At the WC level, CrB-type YGe (+2.4% [010]/[100] shear strain) shows a DOS within ~0.2 eV of E_F of 0.515 states/eV per atom and a mean Fermi velocity ⟨v_F⟩ of 4.478 10⁵ m/s.
At the mBEEF level, Co2ZrP2 (P-3m1) (P = 4.5 GPa) shows a DOS within ~0.2 eV of E_F of 0.779 states/eV per atom.
According to WC, Sn2Ag (Pnnm) has a DOS within ~0.2 eV of E_F of 0.411 states/eV per atom.
According to r²SCAN-L, RuCuAl (P-3m1) has a DOS within ~0.2 eV of E_F of 0.610 states/eV per atom.
At the HSE level, ordered BaGa0.5Al0.5 (R3m) (remark: doubtful) shows a DOS within ~0.2 eV of E_F of 0.361 states/eV per atom and a mean Fermi velocity ⟨v_F⟩ of 2.669 10⁵ m/s.
According to HSE, HgPb2Sn2Te5 (Imm2) has a DOS within ~0.2 eV of E_F of 0.167 states/eV per atom.
At the GGA-PBEsol level, In2Zn2NiPdNb2 (P-4m2) shows a DOS within ~0.2 eV of E_F of 0.859 states/eV per atom, a modulus of rigidity (Hill average) of 26.62 GPa, an E_VRH of 75.27 GPa, a C11 of 198.3 GPa, a C12 of 114.8 GPa and a C13 of 139.5 GPa.
At the TM level, RuTi2Si2 (Immm) shows a DOS within ~0.2 eV of E_F of 0.650 states/eV per atom.
According to optB88-vdW, V6WMo (P4/mmm) has a DOS within ~0.2 eV of E_F of 1.435 states/eV per atom.
According to GGA-PBEsol, Y3SiC (Pm-3m) (on the lattice of Sc3SiC) has a DOS within ~0.2 eV of E_F of 0.311 states/eV per atom.
According to r²SCAN, GaZn5 (P-3m1) has a DOS within ~0.2 eV of E_F of 0.250 states/eV per atom, a direction-averaged ω_p of 10.96 eV, an in-plane Drude plasma frequency of 11.51 eV, a c-axis Drude plasma frequency of 9.796 eV, a ⟨ρλ⟩ (orientational average) of 6.465 10⁻¹⁶ Ω m² and a basal-plane resistivity scaling figure of merit (ρ_0λ) of 5.979 10⁻¹⁶ Ω m².
According to r²SCAN, YRh2PtB (P4/mmm) has a DOS within ~0.2 eV of E_F of 0.053 states/eV per atom.
At the SCAN+rVV10 level, SnAuNi (I4/mmm) shows a DOS within ~0.2 eV of E_F of 0.660 states/eV per atom.
According to r²SCAN, WTaCN (Pmm2) has a DOS within ~0.2 eV of E_F of 0.068 states/eV per atom, a direction-averaged ω_p of 1.760 eV and a ⟨ρλ⟩ (orientational average) of 75.89 10⁻¹⁶ Ω m².
At the r²SCAN+rVV10 level, PtIr2Zr (P4/mmm) shows a DOS within ~0.2 eV of E_F of 0.420 states/eV per atom and a mean Fermi velocity ⟨v_F⟩ of 6.350 10⁵ m/s.
At the HSE level, Lu3As2S (P-3m1) (lattice fixed to that of Sc3As2S) shows a DOS within ~0.2 eV of E_F of 0.189 states/eV per atom.
At the MS-B86bl level, ZnHf2N (R-3m) shows a DOS within ~0.2 eV of E_F of 0.393 states/eV per atom and a mean Fermi velocity ⟨v_F⟩ of 4.578 10⁵ m/s.
At the r²SCAN level, Al3BP3Sb (P3m1) shows a DOS within ~0.2 eV of E_F of 0.131 states/eV per atom.
At the GGA-PBEsol level, MoNbTa (Imma) (lattice fixed to that of ZrNbMo) shows a DOS within ~0.2 eV of E_F of 0.488 states/eV per atom, a direction-averaged ω_p of 4.283 eV and a ⟨ρλ⟩ (orientational average) of 15.48 10⁻¹⁶ Ω m².
At the LAK level, CoMo4Si (I422) shows a DOS within ~0.2 eV of E_F of 0.925 states/eV per atom.
At the OFR2 level, WSi (P4/nmm) shows a DOS within ~0.2 eV of E_F of 0.246 states/eV per atom and a mean Fermi velocity ⟨v_F⟩ of 4.713 10⁵ m/s.
According to BEEF-vdW, VHfCN (Pmn21) has a DOS within ~0.2 eV of E_F of 0.360 states/eV per atom.
At the GGA-PBEsol level, ZrHfN2 (R-3m) (on the lattice of YHfN2) shows a DOS within ~0.2 eV of E_F of 0.343 states/eV per atom, a mean Fermi velocity ⟨v_F⟩ of 7.881 10⁵ m/s, a direction-averaged ω_p of 7.367 eV, an in-plane Drude plasma frequency of 7.663 eV, a ⟨ρλ⟩ (orientational average) of 8.156 10⁻¹⁶ Ω m² and a basal-plane resistivity scaling figure of merit (ρ_0λ) of 7.695 10⁻¹⁶ Ω m².
According to GGA-PBEsol, AuMnF6 (R-3) has a DOS within ~0.2 eV of E_F of 0.615 states/eV per atom, a spin polarisation near the Fermi level of 98.86 % and a highest spin moment of any atom of 2.482 μB.